Calculated properties

DFT-r2SCAN run on Cu2CdSnSeSTe2 (Cm) finished: density of states within about 0.4 eV of the Fermi level = 0.106 states/eV per atom, highest zone-centre vibration of the computed cell = 289.6 cm⁻¹, energy of mixing from Cu2CdSnSe2Te2 and Cu2CdSnS2Te2 in the Fmm2 structure = -1.725 meV/atom
DFT-r2SCAN run on GaBaSi (P-6m2, #187) finished: density of states within about 0.4 eV of the Fermi level = 0.423 states/eV per atom, highest zone-centre vibration of the computed cell = 350.1 cm⁻¹, energy of mixing from BaSi2 and BaGa2 in the P-3m1 structure = -53.24 meV/atom